{"compound": "Hf5MoRu4", "space_group": "P4/mmm, no. 123", "system": "(101)-oriented surface, 9.5 Å thick film", "method": "HSE06", "remark": "doubtful: it includes the strain energy of another functional's geometry", "surface energy σ [J/m^2]": 2.90}
{"compound": "Y2ScZn", "space_group": "P4mm, no. 99", "system": "(110)-oriented surface, 4.8 Å thick film", "method": "HSE06", "remark": "doubtful: it includes the strain energy of another functional's geometry", "surface energy σ [J/m^2]": 0.98}
{"compound": "SrCO3", "space_group": "Ama2", "system": "(110) surface, 8.0 Å film", "method": "r2SCAN+D4", "surface energy σ [J/m^2]": 0.54}
{"compound": "Ba2Ca2SbBiS", "space_group": "I4mm, no. 107", "system": "(100)-oriented surface, 10.4 Å thick film", "method": "r2SCAN+SOC", "surface energy σ [J/m^2]": 0.56}
{"compound": "CaSc4Ni5", "space_group": "P4/mmm", "system": "(110) surface, 9.0 Å film", "method": "r2SCAN", "surface energy σ [J/m^2]": 1.27}
{"compound": "SrAg2Al2", "space_group": "I4/mmm", "system": "(100) surface, 6.5 Å film", "method": "PBEsol", "surface energy σ [J/m^2]": 0.97}
{"compound": "AlSb (aluminum antimonide)", "space_group": "Cm, no. 8", "system": "(010)-oriented surface, 4.8 Å thick film", "method": "PBEsol", "surface energy σ [J/m^2]": 0.52}
{"compound": "TaCo8", "space_group": "I4/mmm", "system": "(110) surface, 10.6 Å film", "method": "r2SCAN", "surface energy σ [J/m^2]": 2.38}
{"compound": "Ti3Ge", "space_group": "Cmcm, no. 63", "system": "(110)-oriented surface, 10.0 Å thick film", "method": "r2SCAN+SOC", "remark": "doubtful: it includes the strain energy of another functional's geometry", "surface energy σ [J/m^2]": 2.22}
{"compound": "Cs4RhO4", "space_group": "I4/m", "system": "(100) surface, 17.2 Å film", "method": "SCAN+rVV10", "remark": "not the ground state; doubtful: it includes the strain energy of another functional's geometry", "surface energy σ [J/m^2]": 0.48}
{"compound": "Sc2NiAl", "space_group": "P4/mmm, no. 123", "system": "(110)-oriented surface, 4.5 Å thick film", "method": "HSE06", "remark": "doubtful: it includes the strain energy of another functional's geometry", "surface energy σ [J/m^2]": 1.44}
{"compound": "Fe4CoPd2Ni", "space_group": "P4mm, no. 99", "system": "(110)-oriented surface, 3.7 Å thick film", "method": "EAM (force field)", "surface energy σ [J/m^2]": 1.71}
{"compound": "FeCu2Al4", "space_group": "I4/mmm, no. 139", "system": "(101)-oriented surface, 11.5 Å thick film", "method": "PET-OMAD-S (machine-learned potential)", "surface energy σ [J/m^2]": 1.59}
{"compound": "BaCa4Zn", "space_group": "P4/mmm, no. 123", "system": "(110)-oriented surface, 10.8 Å thick film", "method": "HSE06", "remark": "doubtful: it includes the strain energy of another functional's geometry", "surface energy σ [J/m^2]": 0.40}
{"compound": "quaternary Heusler TiFeCoSn", "system": "(110)-oriented surface, 4.2 Å thick film", "method": "MACE-MPA-0 (machine-learned potential)", "surface energy σ [J/m^2]": 1.63}
{"compound": "RbMoPO5Cl", "space_group": "P4/nmm", "system": "(100) surface, 9.7 Å film", "method": "LDA", "remark": "doubtful: it includes the strain energy of another functional's geometry", "surface energy σ [J/m^2]": 0.67}
{"compound": "CaY2Au3", "space_group": "P4/mmm, no. 123", "system": "(110)-oriented surface, 10.1 Å thick film", "method": "PBEsol", "surface energy σ [J/m^2]": 0.96}
{"compound": "TiNi3Zn2", "space_group": "P-3m1, no. 164", "system": "(10-10)-oriented surface, 7.1 Å thick film", "method": "r2SCAN", "surface energy σ [J/m^2]": 2.09}
{"compound": "ordered Mg0.8Zn0.2Y", "space_group": "P4/mmm, no. 123", "system": "(101)-oriented surface, 10.8 Å thick film", "method": "r2SCAN+SOC", "remark": "doubtful: it includes the strain energy of another functional's geometry", "surface energy σ [J/m^2]": 1.12}
{"compound": "Co3Si", "space_group": "I4/mmm", "system": "(100) surface, 3.5 Å film", "method": "PBEsol+SOC", "surface energy σ [J/m^2]": 2.75}
{"compound": "LaZrCu", "space_group": "Cmcm, no. 63", "system": "(100)-oriented surface, 10.1 Å thick film", "method": "HSE06", "remark": "doubtful: it includes the strain energy of another functional's geometry", "surface energy σ [J/m^2]": 1.08}
{"compound": "La2NBi", "space_group": "P4/nmm, no. 129", "system": "(100)-oriented surface, 4.8 Å thick film", "method": "PBEsol", "surface energy σ [J/m^2]": 0.77}
{"compound": "CuCdAlTe3", "space_group": "Cm, no. 8", "system": "(010)-oriented surface, 8.7 Å thick film", "method": "r2SCAN+D3(BJ)-ATM", "surface energy σ [J/m^2]": 0.42}
{"compound": "SrCa5O6", "space_group": "C2/m, no. 12", "system": "(010)-oriented surface, 15.4 Å thick film", "method": "HSE06", "surface energy σ [J/m^2]": 1.67}